Q: What does DFT-r2SCAN give for the Σ7 (321)[-111] symmetric tilt grain boundary in fcc Cu?
A: The shortest Cu-Cu distance is 2.31 Å.